{"compound": "SSe3SnTi", "space_group": "#156", "method": "BEEF-vdW", "density of states within about 0.2 eV of the Fermi level [states/eV per atom]": 0.132}
{"compound": "AlCaHfIr", "space_group": "#216", "method": "r2SCAN", "remark": "doubtful: two programs disagree under PBEsol", "hole mass (harmonic mean over directions) [m_e]": 0.641}
{"compound": "MgS3Sn", "space_group": "#148", "method": "rVV10", "volume [Å³ per atom]": 22}
{"compound": "Au5W", "space_group": "#155", "method": "EAM (force field)", "shear modulus (Hill average) [GPa]": 29.69, "Young's modulus (Hill average) [GPa]": 84.04, "elastic constant C11 [GPa]": 207.1, "elastic constant C12 [GPa]": 153.6, "elastic constant C13 [GPa]": 130.7, "elastic constant C33 [GPa]": 241.9}